DFT results

Compound, Symmetry, Case, Theory, Remark, Surface energy γ [J/m^2]
HfCoGe, Pnma, "(001) surface, 10.7 Å film", DFT (LDA), doubtful: it includes the strain energy of another functional's geometry, 2.82
Hf2N2O, "P2_1/m, monoclinic", "(010) facet, thickness t = 6.8 Å", HISS, doubtful: it includes the strain energy of another functional's geometry, 1.73
TiSi2C3, "P3m1, trigonal", "(11-20) facet, thickness t = 6.3 Å", PET-MAD-S 1.6+D3(BJ) (machine-learned potential), -, 2.62
Sr3Al2SnGe, "Imm2, orthorhombic", "(100) facet, thickness t = 6.5 Å", DFT-HSE06, doubtful: it includes the strain energy of another functional's geometry, 0.89
YIrPtSi2, "P4/nmm, tetragonal", "(100) facet, thickness t = 8.2 Å", HSE12, doubtful: it includes the strain energy of another functional's geometry, 1.99
Mg3RhAg2, "P4/mmm, tetragonal", "(110) facet, thickness t = 11.2 Å", DFT-r2SCAN, -, 1.20
BaMo2F8, "Immm, orthorhombic", "(010) facet, thickness t = 4.2 Å", r2SCAN+D3(BJ), not the ground state, 0.23
PaO2, "Fm-3m, cubic", "(111) facet, thickness t = 12.5 Å", DFT-r2SCAN, -, 1.11